Calculated properties

crystal & symmetry & case & method & remark & result \\
\hline
CsNaZnS$_{2}$ & - & (001)-oriented film, thickness ≈ 8 Å, indices referred to the ordered cell, Te substituted for the outermost S & vdW-DF3-opt1 & - & electron affinity 3.1 eV \\
Pt$_{2}$Ni$_{3}$ & I4/mmm, #139 & (110) surface, 5.7 Å thin film & HSE & doubtful: the cells may be in different spin or electronic states, so their differences needn't come from the stated change & magnetic moment 0.8 μB per atom \\